DFT results

transition-state theory on optB88-vdW//r2SCAN+rVV10 predicts that the reaction C-H* + RuO4 → C-(RuO4·H)* at a full inhibitor layer of 1,3-dimethylimidazol-2-ylidene (bound by IMe + H* → C5H9N2*; 0.7 per nm²) on methylated amorphous SiO2 (a model of SiOCH), with 2.8 Si-CH3 and 1.4 OH per nm² (1.45 nm² cell, gas at 10 Pa) (remark: not checked against measurements; an unconfirmed saddle; one patch of a glass that a learned potential made; the product can fall back, so it assumes a further step that takes 1 s; the slab may have a lower form; with estimated vibrations) has a log10 of the site-normalised net rate (s⁻¹) at 150 °C, parallel reactions not considered of -7.6, a log10 of the site-normalised net rate (s⁻¹) at 250 °C, parallel reactions not considered of -6.5 and a log10 of the site-normalised net rate (s⁻¹) at 350 °C, parallel reactions not considered of -7.3.
rev-vdW-DF2 gives CH3CH(CH3)NCCHNC(CH3)CH3/CoSi(100) with mixed Co/Si termination a minimum adsorbate–surface C–Co distance of 1.97 angstrom, a minimum adsorbate–surface N–Si distance of 1.84 angstrom, a minimum adsorbate–surface N–Co distance of 2.02 angstrom, a longest intra-adsorbate C-C bond length of 1.53 angstrom and a r_max(C–N), adsorbate-internal bonds of 1.49 angstrom.
HSE06 (relaxed in HSE06) predicts that interstitial H in a non-crystalline In-Ga-Zn mixed oxide (In:Ga:Zn = 1:4:1 by moles of metal) (remark: a learned potential made the glass; not checked against measurements; the RPA puts such levels lower in energy; some of its traps are shallow in r2SCAN, and may ionise in a larger cell) has a standard deviation over samples of the +1/-1 transition level, between each charge's most stable site of 0.14 eV.
r2SCAN+rVV10 gives the reaction H(g) + Cl* → HCl(g) (abstraction by a radical) at a surface Si atom on Cl-covered Si(001)-2×1, strained by +3.0% in its plane (2.51 nm² cell) a R(H-Cl) in the transition-state geometry, new bond of 1.69 angstrom, a TS bond length of the Si–Cl bond that is cleaved of 2.21 angstrom and a lower bound on the imaginary vibrational wavenumber of the transition state of 698 1/cm.
PBE0-D3(BJ) gives the gas-phase reaction TaCl4(NSi2H6) → TaCl4 + NSi2H6 (NSi2H6: disilylamido) a length of the Ta-N bond to the dissociating ligand before dissociation of 1.910 angstrom, a total Wiberg-Mayer bond index to the leaving ligand of 1.20, a relaxed bond stiffness (inverse compliance) of the bond being cleaved of 374 N/m, an atoms-in-molecules (AIM) charge on the leaving ligand in the reactant of -0.37 e and a De to unrelaxed fragments of 486 kJ/mol.
ωB97M-V//ωB97X-D3(BJ) predicts that the gas-phase reaction MoOCl4 + Si(OH)(OSiH3)3 → MoO(OH)Cl3 + SiCl(OSiH3)3 (second reactant: a molecular model of a lone silanol; surface modeled: silica) has a κ_Eck at 100 °C for the highest-lying TS of 1, a κ_Eck at 200 °C for the highest-lying TS of 1, a κ_Eck at 300 °C for the highest-lying TS of 1 and a κ_Eck at 400 °C for the highest-lying TS of 1.
transition-state theory on r2SCAN+rVV10 gives the reaction [C5H7O2]* + Mo(NtBu)2(NMe2)2 → NMe2* + [C5H7O2]Mo(NtBu)2(NMe2) (Mo(NtBu)2(NMe2)2 = bis(tert-butylimido)bis(dimethylamido)molybdenum) at a full inhibitor layer of acetylacetone (enol) (bound by Hacac + OH* → C5H7O2* + H2O; 3.6 per nm²) on amorphous Al2O3 with 7.2×10¹⁴ OH/cm² (1.11 nm² cell, gas at 10 Pa) (remark: not checked against measurements; a lower path may exist; crowded by its periodic images; from a constrained structure, not a true saddle; one patch of a glass that a learned potential made; the slab has a lower form; with estimated vibrations) a log10 A (s⁻¹), reaction from the adsorbed state, 250 °C of 10.1 and a log k (base 10, k in s⁻¹) for the surface reaction from the adsorbed state at 250 °C of -48.5.
ωB97M-V/SMD//B3LYP-D4 with no outer waters gives the aqueous conversion of [NiF3(H2O)3] (octahedral, doublet) to [NiF3(H2O)3] (octahedral, quartet) (remark: not checked against measurements) a ΔG° at 25 °C of 27.9 kJ/mol.